Computed values

We ran r2SCAN+D3(BJ) on a freestanding sheet of HfSn<sub>2</sub>S<sub>2</sub>Se<sub>4</sub> and found that its electron affinity is 5.52 eV.

We ran SCAN on a (11-20) slab of ordered Sn<sub>0.4</sub>Ge<sub>0.6</sub>Se<sub>0.4</sub>Te<sub>0.6</sub> [R3m] (film thickness 4.2 Å) and found that its electron affinity is 3.96 eV.

We ran vdW-DF-cx on a (11-20) slab of Cd<sub>3</sub>S<sub>2</sub>Te [P3m1] (film thickness 10.7 Å) and found that its electron affinity is 4.16 eV.

When the (11-20) surface of CsLi2BiBr6 [R-3] (6.9 Å film) is calculated with HISS, the electron affinity is 3.35 eV.

We ran HISS+SOC on a freestanding sheet of ordered ZrSe<sub>1.5</sub>Te<sub>0.5</sub> [Cc] (layer count 2) and found that its electron affinity is 5.03 eV.

We ran PBEsol+D3(BJ) on a (110) slab of antifluorite dilithium sulfide (film thickness 10.1 Å) and found that its electron affinity is 2.07 eV.

When the (110) surface of Cd2SPo [I-42d] (8.9 Å film) is calculated with DFT (PBEsol), the electron affinity is 4.20 eV.

When the (11-20) surface of YAuSi [P63mc] (4.3 Å film) is calculated with r2SCAN+D3(BJ)-ATM+SOC, the electron affinity is 3.98 eV.

We ran DFT (r2SCAN) on a (100) slab of TiMnO<sub>4</sub> [I-4m2] (film thickness 5.6 Å) and found that its electron affinity is 5.82 eV.

When a (100) slab of InGa<sub>2</sub>As<sub>3</sub> [C2] (film thickness 18.4 Å) is calculated with DFT (PBEsol), the electron affinity is 4.27 eV.

When a (010)-oriented film of Al<sub>2</sub>Si<sub>2</sub>O<sub>7</sub> (approximately 12 Å thick, indexed in the unit cell of the ordered structure) is calculated with DFT (PBEsol), the electron affinity is 2.96 eV.

When a (100) slab of Zr<sub>2</sub>N<sub>2</sub>O [I4/mmm] (film thickness 8.0 Å) is calculated with HLE16, the electron affinity is 3.69 eV.

We ran HSE12s on a Ge dopant on a Sb site (Ge<sub>Sb</sub>) in a sheet of BiSbSeTe<sub>2</sub> (1-in-7 replacement) (remark: doubtful) and found that its electron affinity is 5.38 eV.

When a sheet of HfSnPtSe6 [Cm] (2 layers) is calculated with r2SCAN+D3(BJ)-ATM, the electron affinity is 4.84 eV.

When a (11-20) slab of ZrPd<sub>2</sub>O<sub>6</sub> [P-31m] (film thickness 7.6 Å) is calculated with r2SCAN+D3(BJ), the electron affinity is 6.51 eV.

We ran hybrid DFT (HSE06) on a neutral Ti antisite on the Zr site (Ti<sub>Zr</sub>) in a sheet of ordered Zr<sub>0.5</sub>Ti<sub>0.5</sub>I<sub>2</sub> (36 atoms/cell) and found that its electron affinity is 3.91 eV.